When O2Sb2Sr5 [Ima2, #46] is calculated with HSE06 with spin-orbit coupling where it matters, over all directions, the mean electron effective mass is 0.39 m_e.
We ran r2SCAN on silicon diphosphate [P63/m, #176] and found that its mean electron effective mass is 0.53 m_e.
When AgAlCd2S4 [I-42m, #121] is calculated with r2SCAN, without spin-orbit coupling, over all directions, the mean electron effective mass is 0.22 m_e.
When orthorhombic GeS [Pnma] (carriers: electrons) is calculated with HSE06 with spin-orbit coupling where it matters, over all directions, the mean electron effective mass is 0.16 m_e.
When SnICl [Pnma] (carriers: electrons) is calculated with HSE06 with spin-orbit coupling where it matters, over all directions, the mean electron effective mass is 0.52 m_e.
When Zr3SnO8 [P1] is calculated with r2SCAN, the mean electron effective mass is 1.30 m_e.
We ran HSE06 with spin-orbit coupling where it matters, over all directions on As4Os [P21/c, #14] (carriers: electrons) and found that its mean electron effective mass is 0.34 m_e.
When RuBe3AlB [R3m] is calculated with HSE06 with spin-orbit coupling where it matters, over all directions, the mean electron effective mass is 0.27 m_e.
We ran HSE06 with spin-orbit coupling where it matters, over all directions on zinc germanium dinitride [Pmc21, #26] and found that its mean electron effective mass is 0.22 m_e.
We ran HSE06 with spin-orbit coupling where it matters, over all directions on 3R beta-indium sesquiselenide and found that its mean electron effective mass is 0.23 m_e. Measurements on In2Se3 (phase not stated) find an electron mass of 0.24 m_e.
We ran HSE06 with spin-orbit coupling where it matters, over all directions on In3Li2NaS3Se3 [I212121, #24] and found that its mean electron effective mass is 0.29 m_e.
When GaGeNaO4 [Pnma, #62] (carriers: electrons) is calculated with HSE06 with spin-orbit coupling where it matters, the mean electron effective mass is 0.34 m_e.
We ran HSE06 with spin-orbit coupling where it matters, over all directions on Bi2O5Te [P1, #1] (carriers: electrons) and found that its mean electron effective mass is 0.86 m_e.
When Mg4HfN4 [P2/m] is calculated with r2SCAN, without spin-orbit coupling, over all directions, the mean electron effective mass is 0.51 m_e.
When Pb3La2Sn3S12 [Pmc21] is calculated with HSE06 with spin-orbit coupling where it matters, the mean electron effective mass is 0.29 m_e.
When P2Si7Zn [I-4m2, #119] is calculated with HSE06 with spin-orbit coupling where it matters, over all directions, the mean electron effective mass is 0.33 m_e.